LDA on r²SCAN+rVV10 geometries predicts that a free-standing (101) film of 4 cation layers cut from anatase (I41/amd) TiO2 (2×1 cell, with 2 H2O taken up on each face per 39 Å² cell) (remark: the same calculation in r2SCAN+rVV10 missed its lab check) has a surface energy (mean of both faces, relative to the crystal and free H2O at 0 K) of -0.1 J/m2 and an E_ads per H₂O on the clean slab (negative if exothermic) of -1.100 eV.

HSE06 gives nitrogen on the oxygen site neighboring hydrogen in an interstitial position in rutile GeO₂ (charge +1, spin 1/2, about Cs symmetry, nucleus: O with 3 Ge at 1.89 to 1.92 Å and 1 H at 2.14 Å, 2.67 Å from the atom with the most spin, mean of 2 alike) a ¹⁷O isotropic hyperfine coupling constant of -7.56 MHz, an anisotropic ¹⁷O hyperfine coupling constant b (A∥ = a + 2b) of -3.77 MHz, a ¹⁷O quadrupolar coupling constant CQ of 7.75 MHz, an EFG asymmetry parameter η of 0.12, a ∫(ρ↑ − ρ↓) dV over the atom's Voronoi cell of 0.020 electrons and a spin-up minus spin-down s occupation in the atom's PAW sphere of 0.001 electrons.

r²SCAN + Boltzmann transport predicts that IrAl(110) surface (CsCl prototype) with one hydrogen adatom per simulation cell (slab cell with in-plane area A = 101 Å^2) (remark: this method missed its lab check on pure metals; a wider cell would probably scatter more) has a diffuse scattering fraction 1 - p (0 for specular scattering) of 0.311, a resistivity size-effect coefficient per surface, Δρ × t, thick-film limit, average over current directions of 13.49 μΩ cm nm, a resistivity increase due to surface scattering times film thickness, per surface, for thick films carrying current along [001] of 6.49 μΩ cm nm, a resistivity increase due to surface scattering times film thickness, per surface, for thick films carrying current along [11̄0] of 20.27 μΩ cm nm, a diffuse scattering cross section per defect of 6.3 Å² and an excess ρ·t over the clean surface for a normalized defect density of 1 nm⁻² of 2.75 μΩ cm nm.

r²SCAN gives tungsten in an interstitial position in α-Al₂O₃ (R3̄c) (lowest formation energy configuration for each q) (remark: not checked against measurements) a relaxation volume in charge state +1 with the Fermi level at the valence band maximum of 20.5 Å³ and a V_rel (q = +1, EF = CBM) of 28.4 Å³.

r²SCAN predicts that molybdenum on the boron site in zinc-blende BN (net charge: +1, number of unpaired electrons: 2) has an interatomic separation r(Mo-N) for the 4 N atoms closest to Mo of 1.87 angstrom and a longitudinal force constant ΦL(Mo–N) for the 4 N atoms nearest to Mo of 26.3 eV/Å².

RPBE//rev-vdW-DF2 predicts that SiI(CH₃)₂* → SiICH₃* + CH₃* on Cu(111) (remark: not checked against measurements; an adsorbate has partly split) has an energy of reaction with all species adsorbed separately of 2.98 eV.

PBEsol ΔSCF on r²SCAN+rVV10 geometries predicts that a Y atom (bonded to 6 N and 3 C) of gaseous tris(N,N'-diisopropylformamidinato)yttrium (Y(iPr-fmd)3) (isolated-molecule calculation) (remark: its lab check passed, but lacked some of these elements; less sure for a transition metal in a compound) has a core-level Y 3d5/2 binding-energy shift (relative to Y bonded to 15 C in gaseous YCp3) of -0.52 eV.

scalar-relativistic PBE0 gives an isolated pair of neutral Mo and Ba atoms (lowest electronic state found, spin-unrestricted) (remark: unlike r2SCAN's) a number of spin-up minus spin-down electrons with the atoms 0.5 Å apart of 0.00, a number of spin-up minus spin-down electrons with the atoms 1.5 Å apart of 2, a number of spin-up minus spin-down electrons with the atoms 1.6 Å apart of 2, a number of spin-up minus spin-down electrons with the atoms 1.8 Å apart of 2, a number of spin-up minus spin-down electrons with the atoms 2 Å apart of 2 and a number of spin-up minus spin-down electrons with the atoms 2.2 Å apart of 2.

optB88-vdW//rev-vdW-DF2 gives Al(Me-amd)(C₂H₅)₂(ads) → Al(C₂H₅)₂(ads) + Me-amd(ads) on Al₃Sc(111) (Al/Sc-terminated) (Me-amd: N,N'-dimethylacetamidinate) (remark: the same calculation in rev-vdW-DF2 missed its lab check) a forward barrier Ea,fwd, referenced to the adsorbed reactant of 0.24 eV and an apparent activation barrier, referenced to the gas-phase reactant of -1.29 eV.

HSE06 predicts that boron in an interstitial position in YAG (Y₃Al₅O₁₂) (remark: a lower state may be missing; a charge may not be stable; the host's gap may be too narrow; this method missed its lab check) has an E(+/0) - E_VBM of 5.39 eV, a donor ionization energy (+/0) of 0.90 eV, an acceptor ionization energy (0/-) of 5.61 eV and an E_CBM - E(0/-) of 0.68 eV.

ωB97M-V/SMD//B3LYP-D4 with 12 explicit outer waters gives the aqueous half-reaction [VOF4(H2O)]⁻ + e⁻ ⇌ [VOF4(H2O)]²⁻ (remark: the method's mean absolute error on like measurements is 0.19 V) an E° vs SHE of 1.18 V.

PBE0-D3(BJ)//ωB97X-D3(BJ) predicts that the gas-phase dissociative ionization e⁻ + CHClBr2 → CClBr2 + H⁺ + 2 e⁻ has a 0 K thermochemical threshold energy of 17.40 eV.

r²SCAN+rVV10 predicts that a slab model of the monoclinic ZrO₂ (110) surface (P21/c, free-standing, 8 cation layers) (-3% equibiaxial strain, adsorbate-free) (remark: not checked against measurements; the k-mesh can miss a band edge) has a mean electron affinity χ of the two faces, referenced to the bulk conduction band minimum of 1.73 eV.

optB88-vdW//rev-vdW-DF2 gives the reaction COH* → CO* + H* on N-terminated ε-TaN(10-11) (remark: the same calculation in rev-vdW-DF2 missed its lab check) a forward barrier Ea,fwd, referenced to the adsorbed reactant of 0.54 eV.

r²SCAN gives an O atom (bonded to 1 In, 1 Ga and 2 Zn; 2.44 Å from the defect) at interstitial H (charge -1; as H on metal; nearest metals Ga at 1.7 Å, Ga at 1.8 Å, In at 2.7 Å, Zn at 3.0 Å and Ga at 3.3 Å) in In-Ga-Zn oxide (amorphous, 2:1:2 metal atomic ratio) (remark: not checked against measurements; a learned potential made the glass; usually not the lowest form at this charge; without the cell's charged background, about 0.2 eV higher per unit of positive charge; with the core hole its sign may differ) an O 1s binding energy shift without final-state effects, relative to the O average in the defect-free film of 0.09 eV and an initial-state O 1s core-level binding energy shift relative to the same atom in the defect-free structure of -0.15 eV.

transition-state theory on r²SCAN+rVV10 gives HfCl4 adsorbed on a full inhibitor layer of acetic acid (bound by AcOH → C2H3O2* + ½ H2; 6.8 per nm²), less one molecule per cell, on clean Co(0001) (at a gas pressure of 10 Pa, in a 1.47 nm² simulation cell) (remark: not checked against measurements; the inhibitors move aside, over an unknown barrier; with estimated vibrations) a log10(equilibrium coverage) of the molecularly adsorbed species at 250 °C, as a fraction of sites and with reactions neglected of 0.0.

DD-r²SCAN gives a vacancy of O next to a vacancy of O in monoclinic HfO2 (P21/c) (in its lowest form at each charge) (remark: the pair may not be bound; not checked against measurements) a relaxation volume in charge state +2 with the Fermi level at the valence band maximum of -1.6 Å³, a V_rel (q = +2, EF = CBM) of 0.9 Å³, a slope of defect formation energy vs. (001) biaxial tensile strain, charge state +2, Fermi level at VBM of 22 meV/% and a dE^f/dε under [100] uniaxial tension, charge state +2, EF = EV of 47 meV/%.

HSE06-D3(BJ)//r²SCAN+rVV10 predicts that the reaction AlH2* + F* → Al vacancy + AlH2F(g) at a top Al atom (originally bonded to 5 F) on (112̄0) face of alpha-AlF₃ (A = 1.39 nm² per surface cell) (remark: not checked against measurements) has an energy change on desorption of the etch product of 3.35 eV.

HSE06 on r²SCAN geometries predicts that an O atom (bonded to 3 Ga at 1.86 to 1.91 Å) (the lower in coupling of 2 such) in gallium zinc oxide (amorphous, 2 Ga per 1 Zn) (quenched, defect-free, sample ID 2) (remark: such values missed their lab check; a learned potential made the glass) has a nuclear quadrupole coupling constant C_Q of ¹⁷O of 5.54 MHz.

r²SCAN-D4//ωB97X-D3(BJ) gives the electron-induced dipolar dissociation of gaseous GeF₃Br into Br⁻ and GeF₃⁺ (remark: not checked against measurements) a 0 K thermochemical threshold energy of 10.24 eV.

r²SCAN gives an In atom (bonded to 5 O; 2.73 Å from the defect) at interstitial H (charge +1; as a hydroxyl; nearest metals In at 2.6 Å, In at 2.7 Å, In at 2.7 Å, Zn at 2.7 Å and Zn at 3.6 Å) in amorphous InGaZnO4 of low density (5.24 g/cm³) (remark: not checked against measurements; a learned potential made the glass; without the cell's charged background, about 0.2 eV higher per unit of positive charge; with the core hole its sign may differ) an In 1s binding energy shift without final-state effects, relative to the In average in the defect-free film of 0.31 eV and an initial-state In 1s core-level binding energy shift relative to the same atom in the defect-free structure of 0.49 eV.

r²SCAN gives an H atom (neighbours Ga at 1.79 Å (which has 4 O); nearest O at 1.94 and 2.21 Å) at interstitial H (charge 0; as H on metal; nearest metals Ga at 1.8 Å, Ga at 2.5 Å, Ga at 2.5 Å, Ga at 2.8 Å and Ga at 3.0 Å) in amorphous Ga2O3 (remark: a learned potential made the glass; this form is never the stable one in HSE06) a s-like net spin within the atom's PAW radius of 0.243 electrons.

BEEF-vdW on rescaled rev-vdW-DF2 geometries predicts that F in place of one Si atom 3.0 Å below the Co/Si-terminated CoSi(100) surface (F relaxes off the site) (remark: the same calculation in rev-vdW-DF2 missed its lab check on pure metals; the clean slab may be magnetic) has a ΔE for host + HF(g) → host with F replacing one Si + ½ H₂(g) + Si(s) of 4.30 eV.

rev-vdW-DF2//r²SCAN+rVV10 gives HfCp(NMe2)3 adsorbed on hydroxylated rutile SnO2(110), with 4.7 terminal OH and 4.7 bridging OH per nm² (coverage 0.78 per nm², reacted: HfC11H24N3 (with H from the surface, on O)) (remark: not checked against measurements; depends on the slab's thickness; other products may be lower) an E_ads for reactive adsorption from the gas phase (negative if exothermic) of -1.42 eV.

PBE0-D3(BJ)//ωB97X-D3(BJ) predicts that the abstraction reaction WF₆ + CH₃ → WF₅ + CH₃F in the gas phase (remark: the same calculation in ωB97M-V missed its lab check on transition metals' reaction enthalpies; strong spin-orbit coupling is left out) has a molar reaction enthalpy ΔrH at T = 298 K of 36.1 kJ/mol.

r²SCAN+rVV10 gives a vacuum-separated Hf₀.₅Zr₀.₅O₂ (101) slab containing 8 cation planes and constructed from the non-centrosymmetric orthorhombic structure (space group Pca2_1) (+3% in-plane biaxial strain, no adsorbates, polar axis along [001], Hf and Zr on alternating planes) (remark: not checked against measurements; it may have no barrier to the lower form; only metastable) a layer-averaged bond length for cation layer 7 (layer 1 at the positive polar face) of 2.093 angstrom and a layer-averaged bond length for cation layer 8 (layer 1 at the positive polar face) of 2.041 angstrom.

ωB97M-V//ωB97X-D3(BJ) gives gas-phase negative ion formation via e⁻ + SiCl₂BrI → SiCl₂Br⁻ + I (remark: not checked against measurements) a 0 K thermochemical threshold energy of -0.07 eV.

r²SCAN+rVV10 predicts that Sc/Ta-codoped HfO₂ in the antipolar Pbca phase, 3.12 cation% Sc and 3.12 cation% Ta (stress-free, Hf₃₀ScTaO₆₄ SQS supercell, one configuration) (remark: not checked against measurements) has an energy relative to the polar orthorhombic Pca2_1 phase of -19.6 meV per formula unit.

transition-state theory on optB88-vdW//r²SCAN+rVV10 (no better than guessing on published processes) gives the initial uptake of MoOF4 after the inhibitor aniline (100 Pa; a full layer wherever it stays) on clean Mo(110) surface versus an a-SiO₂ surface with 4.1 OH groups per nm² (p_precursor = 10 Pa) (remark: r2SCAN+rVV10 missed its lab check on sticking probabilities; first steps on ideal surfaces, not a film's selectivity; one patch of a glass that a learned potential made; the limits are for a further step that takes 1 s or no time; the slab has a lower form; this approach missed its lab check on selectivity) a lower bound on log10 of the ratio of uptake rates, Mo(110) to SiO₂, at 250 °C of -3.6, a lower bound on log10 of the ratio of uptake rates, Mo(110) to SiO₂, at 400 °C of -5.9, a lower bound on log10 of the ratio of uptake rates, Mo(110) to SiO₂, at 550 °C of -5.0, an upper bound of log_10(r_Mo(110)/r_SiO₂), r = uptake rate, at 250 °C of 0.1, an upper bound of log_10(r_Mo(110)/r_SiO₂), r = uptake rate, at 400 °C of -0.8 and an upper bound of log_10(r_Mo(110)/r_SiO₂), r = uptake rate, at 550 °C of -0.6.

RPBE-D3//r²SCAN+rVV10 gives SiH3(NMe2) adsorbed on β-Si3N4(0001) with 6.0 F and 6.0 NH per nm² (intact molecule, surface coverage 0.67 nm^-2) (remark: not checked against measurements) an adsorbate binding energy Eb (more negative = stronger binding) of -0.46 eV.

r²SCAN+rVV10 gives Ce-doped m-Hf₀.₅Zr₀.₅O₂ (P21/c), 6.25 cat% Ce (epitaxially strained to the (001) plane of the polar phase at -2% biaxial strain, in its own lowest-energy orientation, single Hf₁₅Zr₁₅Ce₂O₆₄ SQS) an average QTAIM atomic charge of Ce of 2.40 e, an average QTAIM atomic charge of Hf of 2.71 e, an average QTAIM atomic charge of Zr of 2.68 e and an average QTAIM atomic charge of O of -1.34 e.

HSE06 on r²SCAN geometries predicts that an O atom (of a hydroxyl; neighbours Zn at 2.07 Å (which has 4 O), In at 2.16 Å (5 O), In at 2.20 Å (6 O); H at 0.966 Å; 0.97 Å from the defect) at interstitial H (charge +1; as a hydroxyl; nearest metals Zn at 2.5 Å, Zn at 2.6 Å, In at 2.6 Å, In at 2.6 Å and Zn at 2.8 Å) in amorphous In-Zn oxide (In:Zn = 1:2) (remark: such values missed their lab check; a learned potential made the glass) has a nuclear quadrupole coupling constant C_Q of ¹⁷O of -6.75 MHz and an EFG asymmetry parameter η of 0.29.